## Al4CuInS8 (space group R3m, #160), -1.5% (11-20) biaxial strain
DFT-PBE results
energy difference ΔE with respect to the unstrained lattice: 4.539 meV atom⁻¹
mean in-plane normal stress in the tension-positive convention: -2.525 GPa

## ordered W0.25Mo0.75S2 (space group Pmm2, #25), -3% (010) biaxial strain
GFN1-xTB (tight binding) results
remark: doubtful: it relaxed to a cell whose proportions differ from the given one's by over 8%
energy difference ΔE with respect to the unstrained lattice: 20.86 meV atom⁻¹
mean in-plane normal stress in the tension-positive convention: -6.675 GPa

## ordered In0.5Al0.5N (space group P3m1, #156), [0001] axis strained by +3%, remaining dimensions unchanged
DFT-PBE results
energy difference ΔE with respect to the unstrained lattice: 11.18 meV atom⁻¹
uniaxial normal stress (compression negative): 9.036 GPa

## ordered CoGe0.25Si0.75 (space group R3, #146), +3% (10-10) biaxial strain
DFT-PBEsol results
energy difference ΔE with respect to the unstrained lattice: 23.52 meV atom⁻¹
mean in-plane normal stress in the tension-positive convention: 10.96 GPa

## gamma-NOTa, +1.6% (001) biaxial strain
PET-OMAD-S (machine-learned potential) results
energy difference ΔE with respect to the unstrained lattice: 10.16 meV atom⁻¹
mean in-plane normal stress in the tension-positive convention: 7.434 GPa

## MgO3Zn2 (space group C2/m, #12), uniaxial [100] strain of -0.8%
DFT-PBEsol results
energy difference ΔE with respect to the unstrained lattice: 0.483 meV atom⁻¹
uniaxial normal stress (compression negative): -1.840 GPa

## As7Ga5In2 (space group R3m, #160), (0001)-plane biaxial strain: +2%, cell clamped out of plane
DFT-PBE results
energy difference ΔE with respect to the unstrained lattice: 7.903 meV atom⁻¹
mean in-plane normal stress in the tension-positive convention: 2.480 GPa

## δ′-dititanium nitride, (001)-plane biaxial strain: +3%, cell clamped out of plane
GFN1-xTB (tight binding) results
energy difference ΔE with respect to the unstrained lattice: 29.11 meV atom⁻¹
mean in-plane normal stress in the tension-positive convention: 11.23 GPa

## β-NiZn (space group Pm-3m, #221), uniaxial [001] strain of -1.2%
DFT-PBEsol results
remark: doubtful
energy difference ΔE with respect to the unstrained lattice: 0.026 meV atom⁻¹

## wolframite-type nickel(II) tungstate, uniaxial [001] strain of -1.5%
PET-OMat-S (machine-learned potential) results
energy difference ΔE with respect to the unstrained lattice: 1.751 meV atom⁻¹
uniaxial normal stress (compression negative): -3.322 GPa

## ordered W0.5Mo0.5Si2 (space group P2, #3), -3% (001) biaxial strain
DFT-PBEsol results
remark: doubtful
energy difference ΔE with respect to the unstrained lattice: 37.62 meV atom⁻¹

## S2Se2SnZr, atomically thin sheet, strained -0.5% along both in-plane axes
DFT (r2SCAN) results
energy difference ΔE with respect to the unstrained lattice: 0.547 meV atom⁻¹
mean in-plane 2D stress (positive = tensile): -0.424 N/m

## AgO2Y (space group P63/mmc, #194), +1.2% (0001) biaxial strain
PET-OMAD-S+D3(BJ) (machine-learned potential) results
energy difference ΔE with respect to the unstrained lattice: 2.776 meV atom⁻¹
mean in-plane normal stress in the tension-positive convention: 2.284 GPa

## NaLiNb2O6 (space group R3), -3.6% biaxial strain in the (0001) plane
DFT-PBEsol results
energy difference ΔE with respect to the unstrained lattice: 21.76 meV atom⁻¹
mean in-plane normal stress in the tension-positive convention: -8.651 GPa

## pyrite-type RuS2 (space group Pa-3), +1.5% biaxial strain in the (001) plane
DFT (r2SCAN) results
energy difference ΔE with respect to the unstrained lattice: 9.004 meV atom⁻¹
mean in-plane normal stress in the tension-positive convention: 6.511 GPa

## K4ZnP2 (space group C2221), +4.5% biaxial strain in the (001) plane
PET-OMAD-S+D3(BJ) (machine-learned potential) results
energy difference ΔE with respect to the unstrained lattice: 15.51 meV atom⁻¹
mean in-plane normal stress in the tension-positive convention: 1.807 GPa

## Nb2WMoS8 (space group Cm), -3.6% biaxial strain in the (100) plane
PBE+D3(BJ) results
energy difference ΔE with respect to the unstrained lattice: 40.99 meV atom⁻¹
mean in-plane normal stress in the tension-positive convention: -10.65 GPa

## BrCsI2Sn (space group P4/mmm, #123), +0.8% (001) biaxial strain
revPBE results
remark: doubtful
energy difference ΔE with respect to the unstrained lattice: 0.730 meV atom⁻¹

## CrMoSi2 (space group P21, #4), -0.8% (100) biaxial strain
CHGNet 0.3.0 (machine-learned potential) results
energy difference ΔE with respect to the unstrained lattice: 0.564 meV atom⁻¹
mean in-plane normal stress in the tension-positive convention: -0.848 GPa

## N7Sc5Y2 (space group R-3m, #166), (0001)-plane biaxial strain: +3%, cell clamped out of plane
PET-MAD-S 1.6 (machine-learned potential) results
energy difference ΔE with respect to the unstrained lattice: 28.35 meV atom⁻¹
mean in-plane normal stress in the tension-positive convention: 11.64 GPa

## paraelectric antimony sulfide iodide, uniaxial [010] strain of +1.2%
r2SCAN+rVV10 results
energy difference ΔE with respect to the unstrained lattice: 0.720 meV atom⁻¹
uniaxial normal stress (compression negative): 0.645 GPa

## AgBr6Rb2Sc (space group Fm-3m, #225), +1.5% (111) biaxial strain
DFT-PBE results
energy difference ΔE with respect to the unstrained lattice: 1.444 meV atom⁻¹
mean in-plane normal stress in the tension-positive convention: 0.441 GPa

## GeO6Si2 (space group C222, #21), [010] axis strained by +1.5%, remaining dimensions unchanged
rigid-ion Morse (force field) results
energy difference ΔE with respect to the unstrained lattice: 1.873 meV atom⁻¹
uniaxial normal stress (compression negative): 2.687 GPa

## ZnBi2O6 (space group P42/mnm), +1% biaxial strain in the (001) plane
LAK results
energy difference ΔE with respect to the unstrained lattice: 1.508 meV atom⁻¹
mean in-plane normal stress in the tension-positive convention: 1.993 GPa

## SiCO4 (space group P21), +2.4% biaxial strain in the (010) plane, other dimensions held
PET-MAD-S 1.6 (machine-learned potential) results
energy difference ΔE with respect to the unstrained lattice: 6.547 meV atom⁻¹
mean in-plane normal stress in the tension-positive convention: 3.963 GPa

## CrN2Nb (space group P4/mmm, #123), [100] axis strained by +3%, remaining dimensions unchanged
PET-OMat-S (machine-learned potential) results
energy difference ΔE with respect to the unstrained lattice: 9.540 meV atom⁻¹
uniaxial normal stress (compression negative): 9.248 GPa

## CdO3Zn2 (space group Cm, #8), uniaxial [100] strain of -1.5%
DFT-PBEsol results
energy difference ΔE with respect to the unstrained lattice: 0.897 meV atom⁻¹
uniaxial normal stress (compression negative): -1.350 GPa

## LiBr, sheet, +3.2% biaxial strain in its plane
LAK results
energy difference ΔE with respect to the unstrained lattice: 11.30 meV atom⁻¹
mean in-plane 2D stress (positive = tensile): 1.012 N/m

## O6PbSrTi2 (space group Pmm2, #25), +2.4% (100) biaxial strain
MACE-MPA-0 (machine-learned potential) results
energy difference ΔE with respect to the unstrained lattice: 5.896 meV atom⁻¹
mean in-plane normal stress in the tension-positive convention: 2.771 GPa

## AlCl3 (aluminum trichloride), atomically thin sheet, strained +2% along both in-plane axes
DFT (LDA) results
energy difference ΔE with respect to the unstrained lattice: 3.142 meV atom⁻¹
mean in-plane 2D stress (positive = tensile): 1.058 N/m

## Bi4Si3O12 (space group I-43d), +0.8% uniaxial strain along [001]
PET-MAD-S 1.6 (machine-learned potential) results
energy difference ΔE with respect to the unstrained lattice: 0.359 meV atom⁻¹
uniaxial normal stress (compression negative): 1.005 GPa

## trigonal elemental selenium (space group P3221, #154), (0001)-plane biaxial strain: -3.6%, cell clamped out of plane
optB88-vdW results
energy difference ΔE with respect to the unstrained lattice: 11.68 meV atom⁻¹
mean in-plane normal stress in the tension-positive convention: -2.234 GPa